Computed values

With r2SCAN and HSE06, we obtain for PdSnF6 [P-31c] a strongest infrared line wavenumber of 531 cm^-1, an infrared intensity IIR of the strongest IR-active phonon of 579 km/mol, a combined IR intensity of all vibrational modes of 1956 km/mol and a max. polar LO freq. of 626 cm^-1.
With DFT (r2SCAN), we obtain for FeCo6Al5 [Cmmm] a phonon free energy Fph(50 K) of 50 meV/atom, a phonon free energy Fph(100 K) of 49 meV/atom, a phonon free energy Fph(200 K) of 40 meV/atom, a phonon free energy Fph(298 K) of 22 meV/atom, a phonon free energy Fph(600 K) of -74 meV/atom and a phonon free energy Fph(1000 K) of -258 meV/atom.
With r2SCAN+rVV10, we obtain for Cs3LaY2S6 [C2/m] an rms vibrational amplitude of Y in the a direction at 298 K of 0.086 angstrom, an rms vibrational amplitude of Y in the b direction at 298 K of 0.086 angstrom, a r.m.s. amplitude of thermal vibration of Y along the c-axis at T = 298 K of 0.095 angstrom, an rms vibrational amplitude of S in the a direction at 298 K of 0.097 angstrom, an rms vibrational amplitude of S in the b direction at 298 K of 0.097 angstrom and a r.m.s. amplitude of thermal vibration of S along the c-axis at T = 298 K of 0.098 angstrom.
With DFT (r2SCAN), we obtain for bismuth metasilicate (Bi2SiO5) [Cmc21] a NLO coefficient d_powder of 1.90 pm/V, a d_max for E(2ω) ∥ E(ω) of 3.35 pm/V and a Miller's ratio of 0.042 pm/V.
Calculations on Ba2Ca3Bi4 [P21/c] with r2SCAN + SOC (remark: The undoped crystal's own electrons and holes change the coefficient by 10 μV/K or more up to 10¹⁸ per cm³ at 300 K, up to 10¹⁹ at 600 K and up to 10²⁰ at 900 K, and the second set's often at heavier doping and lower temperature too. Those values hang on the gap, and on giving electrons and holes the same relaxation time. r2SCAN usually makes a gap too narrow. HSE06 gives these bands a gap of 0.31 eV) yield an intrinsic Seebeck coefficient at 300 K of 208 uV/K, an intrinsic Seebeck coefficient at 600 K of 156 uV/K and an intrinsic Seebeck coefficient at 900 K of 112 uV/K.
Calculations on Hf2RuPdSb2 [I-42d] (at 300 K) with DFT (r2SCAN) yield a frequency at 50% cumulative lattice thermal conductivity for 100 nm grains of 76 cm^-1 and a frequency at 90% cumulative lattice thermal conductivity for 100 nm grains of 143 cm^-1.
With r2SCAN+rVV10 and r2SCAN, we obtain for bismuth(III) telluride (Bi2Te3) [R3m] (remark: signs depend on the cell's orientation) a piezoelectric matrix element e15 (stress-charge form) of 0.24 C/m², a piezoelectric matrix element e22 (stress-charge form) of -0.14 C/m², a piezoelectric matrix element e31 (stress-charge form) of 0.07 C/m² and a piezoelectric matrix element e33 (stress-charge form) of 0.17 C/m².
With hybrid DFT (HSE06), we obtain for RbGeIO6 [P312] an optical dielectric constant of 2.79, a refr. index of 1.67, a Δn of 0.212, a below-gap reflectance of 0.063 and an αel of 12.6 Å³ per formula unit.
With r2SCAN+rVV10, we obtain for In(TeO3)F [P21/c] an In phonon band center of 169 cm^-1, a Te phonon band center of 187 cm^-1, an O phonon band center of 445 cm^-1 and a F phonon band center of 242 cm^-1.
Calculations on holes in BaIn2F8 [C2/m] with r2SCAN + SOC (remark: The holes are so heavy that they may hop rather than move in bands, which the calculation assumes) yield a S at carrier concentration 1e+18 cm⁻³ and T = 900 K of 818 uV/K, a S at carrier concentration 1e+19 cm⁻³ and T = 900 K of 620 uV/K, a S at carrier concentration 1e+20 cm⁻³ and T = 900 K of 421 uV/K and a S at carrier concentration 1e+21 cm⁻³ and T = 900 K of 219 uV/K.
With DFT (r2SCAN), we obtain for MgCdZn2O4 [I-42m] (remark: without LO-TO splitting) an ω_max(Γ) of 554 cm^-1.
Calculations on Ca2RuF8 [C2/m] with r2SCAN and HSE06 yield an optical dielectric constant of 2.36, an ionic permittivity of 4.10, a refr. index of 1.54, a Δn of 0.055, a below-gap reflectance of 0.045 and an αel of 11.0 Å³ per formula unit.
With hybrid DFT (HSE06), we obtain for holes in NdNbO4 [C2/c] a S at carrier concentration 1e+18 cm⁻³ and T = 900 K of 814 uV/K, a S at carrier concentration 1e+19 cm⁻³ and T = 900 K of 616 uV/K, a S at carrier concentration 1e+20 cm⁻³ and T = 900 K of 418 uV/K and a S at carrier concentration 1e+21 cm⁻³ and T = 900 K of 227 uV/K.
With r2SCAN + SOC, we obtain for holes in In4B6O15 [R3] a maximum S²σ/τ at 300 K of 8.8 ×10¹⁰ W/(m K² s), a maximum S²σ/τ at 600 K of 11 ×10¹⁰ W/(m K² s) and a maximum S²σ/τ at 900 K of 11 ×10¹⁰ W/(m K² s).
With r2SCAN+U, we obtain for In2AlMoO6 [R3] an ω_max of 679 cm^-1, an ωLO,max at Γ of 669 cm^-1, a mean phonon frequency of 371 cm^-1, a TD derived from the average phonon frequency of 711 K, a largest gap in the phonon spectrum of 17 cm^-1 and a zero-point energy (ZPE) of 68.9 meV/atom.
Calculations on CuBSeS [Cc] with DFT (r2SCAN) yield a k²_max (thickness-shear mode) of 0.4 %, a highest e31,f under substrate clamping of 0.27 C/m² and a maximum harvesting FOM (e31,f)²/(ε_0ε_r) of 0.8 GPa.
Calculations on ordered Bi2Te1.5Se1.5 [R3m] with r2SCAN+rVV10 yield an ω_max of 167 cm^-1, an ωLO,max at Γ of 167 cm^-1, a mean phonon frequency of 92 cm^-1, a TD derived from the average phonon frequency of 177 K, a largest gap in the phonon spectrum of 0 cm^-1 and a zero-point energy (ZPE) of 17.2 meV/atom.
With DFT (r2SCAN), we obtain for Zr(PO4)F [C2/c] a pressure coefficient of the highest-frequency mode of 4.6 cm-1/GPa, a −d ln ω_max/d ln V of 0.14, a minimum mode Grüneisen parameter γ_min (ω ≥ 50 cm-1) of -1.5 and an elastic bulk modulus of 34 GPa.
With r2SCAN+U and HSE06, we obtain for CaLaCrSnO6 [Pc] a strongest infrared line wavenumber of 397 cm^-1, an infrared intensity IIR of the strongest IR-active phonon of 927 km/mol, a combined IR intensity of all vibrational modes of 8702 km/mol and a max. polar LO freq. of 718 cm^-1.
With hybrid DFT (HSE06), we obtain for Sr2Si5N8 [Pmn21] an optical dielectric constant of 4.14, a refr. index of 2.03, a Δn of 0.016, a below-gap reflectance of 0.116 and an αel of 22.2 Å³ per formula unit.
Calculations on Tb2Ni2Al [Immm] with DFT (r2SCAN) yield a single-axis rms displacement u_rms (Tb, 0 K) of 0.036 angstrom, a single-axis rms displacement u_rms (Ni, 0 K) of 0.048 angstrom and a single-axis rms displacement u_rms (Al, 0 K) of 0.052 angstrom.
Calculations on Y3CuSnS7 [P63] with DFT (r2SCAN) yield a theoretical bandgap of 1.8 eV.
With HSE06 + SOC, we obtain for holes in Ba3Zn2As4 [C2/m] a S at carrier concentration 1e+18 cm⁻³ and T = 600 K of -6 uV/K, a S at carrier concentration 1e+19 cm⁻³ and T = 600 K of 1 uV/K, a S at carrier concentration 1e+20 cm⁻³ and T = 600 K of 60 uV/K and a S at carrier concentration 1e+21 cm⁻³ and T = 600 K of 17 uV/K.
Calculations on GaS2 [P-1] with r2SCAN+rVV10 yield a Ga phonon band center of 177 cm^-1 and a S phonon band center of 254 cm^-1.
With r2SCAN+rVV10, we obtain for Sr3P2S8 [R-3c] (300 K) a third-order force as a percentage of the second-order force for classical thermal displacements of 17, a percentage contribution of four-phonon processes to the scattering of heat-carrying phonons of 22 and a coherences' conductivity κC as a percentage of total lattice thermal conductivity of 31.
Calculations on PtGeSe4 [C2/m] (at 300 K) with r2SCAN+rVV10 yield a 50% thermal conductivity accumulation frequency of 57 cm^-1 and a 90% thermal conductivity accumulation frequency of 118 cm^-1.
Calculations on Sn3O4 [Pbam] with HSE06 + SOC yield an intrinsic σ/τ along the a axis at 900 K of 8.6e-05 ×10¹⁸ per Ω m s, a relaxation-time-normalized electrical conductivity of the undoped crystal parallel to the b axis at 900 K of 0.00014 ×10¹⁸ per Ω m s and a σcc/τ at zero doping and T = 900 K of 0.00059 ×10¹⁸ per Ω m s.
With r2SCAN+U, we obtain for SrNi2O4 [P21/m] an ω_max of 667 cm^-1, an ωLO,max at Γ of 667 cm^-1, a mean phonon frequency of 357 cm^-1, a TD derived from the average phonon frequency of 685 K, a largest gap in the phonon spectrum of 0 cm^-1 and a zero-point energy (ZPE) of 66.4 meV/atom.
With DFT (r2SCAN), we obtain for chalcopyrite-type LiPN2 (600 K) a frequency at 50% cumulative lattice thermal conductivity for 100 nm grains of 183 cm^-1 and a frequency at 90% cumulative lattice thermal conductivity for 100 nm grains of 399 cm^-1.
Calculations on Heusler Rh2MnGe [Fm-3m] with DFT (r2SCAN) yield a phonon free energy Fph(50 K) of 32 meV/atom, a phonon free energy Fph(100 K) of 29 meV/atom, a phonon free energy Fph(200 K) of 13 meV/atom, a phonon free energy Fph(298 K) of -15 meV/atom, a phonon free energy Fph(600 K) of -143 meV/atom and a phonon free energy Fph(1000 K) of -371 meV/atom.
With r2SCAN + SOC, we obtain for holes in CaAg6F8 [R-3] (remark: The undoped crystal's own electrons and holes change the coefficient by 10 μV/K or more up to 10¹⁸ per cm³ at 600 K and up to 10¹⁹ at 900 K, and the second set's often at heavier doping and lower temperature too. Those values, of which some even have their sign reversed, hang on the gap, and on giving electrons and holes the same relaxation time. r2SCAN usually makes a gap too narrow. HSE06 gives these bands a gap of 2.36 eV; The holes are so heavy that they may hop rather than move in bands, which the calculation assumes) a maximum S²σ/τ at 300 K of 3.7 ×10¹⁰ W/(m K² s), a maximum S²σ/τ at 600 K of 3.2 ×10¹⁰ W/(m K² s) and a maximum S²σ/τ at 900 K of 2.9 ×10¹⁰ W/(m K² s).
With r2SCAN+U and HSE06, we obtain for Ca4ZnCoSi4O14 [P-4] a strongest infrared line wavenumber of 912 cm^-1, an infrared intensity IIR of the strongest IR-active phonon of 2945 km/mol, a combined IR intensity of all vibrational modes of 14452 km/mol and a max. polar LO freq. of 1091 cm^-1.